DFT results

At the r²SCAN level, the (110) surface of AcOH in F-43m (8.3 Å film) shows a surface energy of 0.7 J/m2.

At the HSE level, W substituting for Nb in Ti3Ta4NbC4 in P3m1 (1 in 4) shows a density of states within about 0.4 eV of the Fermi level of 0.427 states/eV per atom.

According to GGA-PBEsol, the (001) surface plane of alpha-gadolinium(III) sulfide (thickness t = 15.1 Å) has an ionization energy of 4.4 eV.

According to r2SCAN+rVV10, the (100) surface plane of MgNiO3 in Pnma (thickness t = 5.1 Å) has a surface energy of 1.7 J/m2.

According to r²SCAN, a (001) film of SrGe (about 10 Å thick) (remark: doubtful) has a density of states within about 0.2 eV of the Fermi level of 0.282 states/eV per atom.

At the r2SCAN+D3(BJ) level, a N atom occupying a S lattice site (N_{S}) in TaSnS2Se2 in P-3m1 (1 of 8 replaced) shows a density of states within about 0.4 eV of the Fermi level of 0.314 states/eV per atom.

At the PET-OMAD-S (machine-learned potential) level, neutral Zn on the In site (Zn_{In}) in Mg5ZnIn2 in C2/m (relative to the pure elements, supercell of 32 atoms) shows a defect formation energy of 0.2 eV.

According to r2SCAN+D3(BJ), Hf3Zr2S9Se in P3m1 has a lattice constant a of 3.658 Å and a lattice constant c of 29.49 Å.

At the GGA-PBEsol level, a Bi atom occupying a Pb lattice site (Bi_{Pb}) (site 2 of 4) in Pb4Sn3S7 in R3m (25% Bi-doped) shows a lattice constant a of 4.165 Å, a lattice constant c of 69.47 Å, a mean distance from the doped site to its 6 nearest neighbours of 2.855 Å and a change in volume per atom of 0.255 %.

At the r2SCAN+SOC level, a neutral vacant Pt site (Va_{Pt}) in ScRhPt2 in P4/mmm (supercell of 32 atoms) shows a density of states within about 0.4 eV of the Fermi level of 0.774 states/eV per atom.

According to GGA-PBEsol, the (10-11) surface of Nb7Ir6 in R-3m (13.4 Å film) has a surface energy of 2.9 J/m2.

At the r²SCAN level, CaNi4Al8 in C2/m shows a lattice constant a of 9.938 Å, a lattice constant b of 8.559 Å and a lattice constant c of 5.050 Å.